Mg₂SrO₃ [Immm, No. 71], (001) face, terminated by SrO over Mg and, on the other side, terminated by Mg over O
functional: r2SCAN meta-GGA
averaged surface energy E_surf: 1.17 J/m2
energy of occupied surface states above the valence band maximum: 0.49 eV
surface LUMO depth below the bulk conduction band minimum: 0.92 eV
average isotropic surface stress (positive = tensile): 1.9 N/m